Calculations on the (001) NiTi₂Te₄ surface [C2/m] with DFT-r2SCAN yield a surface energy σ of 0.2 J m⁻².
Calculations on 1L-Mo₀.₇₅W₀.₂₅Se₂/1L-MoSSe with r2SCAN+rVV10 with HSE06 band edges (remark: this method failed a lab check: barrier for holes) yield a VBM of MoSSe relative to Mo₀.₇₅W₀.₂₅Se₂ of -0.0718 eV.
With r2SCAN+rVV10 with HSE06 band edges, we obtain for the MgO(100)/CdTe(110) interface, coincidence cell 2 a VBM of MgO relative to CdTe of -1.13 eV and a CBM of MgO relative to CdTe of 4.28 eV.
Calculations on Al(100)/AgIn₅Se₈(001) with r2SCAN+rVV10 with HSE06 band edges (remark: this method failed a lab check: a barrier's change between two metals on one substrate) yield an electron injection barrier of -0.0965 eV and a hole injection barrier of 1.28 eV.
Calculations on Hf₃TaN [Pm3̄m] with DFT-r2SCAN yield a shear modulus of 102 GPa and a tensile modulus of 257 GPa.
Calculations on Fm-3m NaCl(100) on Pm-3m PbTiO3(100) with r2SCAN+rVV10 with HSE06 band edges yield a VBM of NaCl relative to PbTiO₃ of -0.897 eV and a CBM of NaCl relative to PbTiO₃ of 3.08 eV.
Calculations on ZnO(0001)B/WSe₂(0001), coincidence cell 2 with r2SCAN+rVV10 yield an interfacial work of separation of 0.609 J m⁻² and a shortest nearest-neighbor distance across the interface of 2.76 Å.
Calculations on rock-salt ScAs with r2SCAN+rVV10 yield a net spin moment of 0.0 μB per atom.
With r2SCAN+rVV10, we obtain for Tl₅Ca₂Cd₆Te₅F₁₁ [P4̄m2] (without spin polarization) a calculated lowest direct bandgap of 1.76 eV.
With r2SCAN+rVV10, we obtain for Fm-3m BaSe(100) on Pn-3m SiC2N4(100) a shortest nearest-neighbor distance across the interface of 2.31 Å and an interface dipole potential of -3.01 eV.
Calculations on Hf₇ZrO₁₆ [P4̄2m] with DFT-r2SCAN yield a net spin moment of 0.0 μB per atom.
With r2SCAN+rVV10 with HSE06 band edges, we obtain for P-3m1 La2O2S(0001) on I4/mmm Th2N2Te(101), fit 2 a VBM of La₂O₂S relative to Th₂N₂Te of -1.63 eV and a CBM of La₂O₂S relative to Th₂N₂Te of 0.405 eV.
With r2SCAN+rVV10, we obtain for In(001)/YF₃(010) (remark: this method failed a lab check: work of separation) an interfacial work of separation of 0.260 J m⁻².
Calculations on 1L-MoTeS/1L-PdSe₂ with r2SCAN+rVV10 with HSE06 band edges yield a CBM of MoTeS relative to PdSe₂ of -0.963 eV.
Calculations on α-W(100)/TiSi(210) with r2SCAN+rVV10 yield an interfacial work of separation of 4.32 J m⁻², a shortest nearest-neighbor distance across the interface of 2.40 Å and a work function of W minus that of TiSi of 0.0192 eV.
Calculations on Sc deposited on Si(110) with r2SCAN with HSE06 band edges yield an electron injection barrier of 0.361 eV and a hole injection barrier of 0.757 eV. When Sc on Si is measured, the Schottky barrier for electrons is 0.3 eV (lightly doped n-type, diode saturation current). When Sc on Si (amorphous, a-Si:H) is measured, the Schottky barrier for holes is 0.97 eV (film, hydrogenated amorphous Si, p-type, no intentional insulating layer, dark I-V).